Simulation summary

* O vacancy in low-density a-InGaZnO4 (density 4.75 g/cm³), EF at the CBM, referenced to ½O2: HISS (remark: a learned potential made the glass; not checked against measurements) spread (σ) between samples of the formation energy at the lowest-energy site, charge state +2 0.15 eV, spread (σ) between samples of the formation energy at the lowest-energy site, charge state 0 0.11 eV